Calculated properties

## GaAlBAs3 [P3m1], +0.8% biaxial strain in the (0001) plane
SevenNet-0 (machine-learned potential) results
strain energy: 1.027 meV atom⁻¹
mean in-plane normal stress in the tension-positive convention: 1.024 GPa

## hexagonal PbSiC2 [P63mc, No. 186]
PBEsol results
remark: without LO-TO splitting
highest phonon wavenumber at q = 0 (without LO–TO splitting): 879 cm-1

## orthorhombic ZrRuSi4 [Amm2, No. 38]
PET-OMat-S (machine-learned potential) results
formation energy per atom: -0.40 eV per atom

## monoclinic NbTi3O8 [P2/m, No. 10], +1% biaxial strain parallel to (010)
rSCAN results
remark: doubtful
electronic DOS in a window of about ±0.4 eV centered on the Fermi energy: 0.304 states/eV per atom

## NiAl7 [P-6m2], +0.75% biaxial strain in the (0001) plane
PBEsol results
volume: 15.4 Å³/atom

## Co2Ni2Al3 [R-3m]
PET-OMat-S (machine-learned potential) results
G_VRH: 62.89 GPa
Hill Young's modulus EH: 164.0 GPa
C11: 210.2 GPa
C12: 113.9 GPa
C13: 73.73 GPa
C33: 315.7 GPa

## tetragonal GaAl2As3 [I-4m2, No. 119]
PET-MAD-S 1.6 (machine-learned potential) results
wavenumber of the lowest-lying optical phonon at the Brillouin zone centre (negative if imaginary): 85.88 cm-1

## cubic SrF2 [Fm-3m], -1.6% biaxial strain in the (110) plane
PBE results
mh* (harmonic average over directions): 2.172 m_0

## tetragonal Li2GeWO6 [P4/m, No. 83]
revPBE results
volume: 10.7 Å³/atom

## cadmium monoxide, two-dimensional structure
PBEsol results
remark: doubtful
work function: 4.56 eV

## trigonal IrCo2 [P-3m1, No. 164], -1.2% [0001] uniaxial strain
PBE results
remark: not the ground state
net magnetization: 1.11 μB per atom

## Ni2SnBi [P-6m2]
SevenNet-l3i5 (machine-learned potential) results
volume: 18.5 Å³/atom